We ran r2SCAN on InZn$_{3}$Co$_{4}$Ir$_{4}$Hf$_{4}$ (P$\bar{4}$3m) (remark: doubtful: it includes the strain energy of another functional's geometry) and found that its enthalpy of mixing ΔH$_{mix}$ from the F$\bar{4}$3m end members HfIrCoIn and HfIrCoZn is 1.120 meV/atom.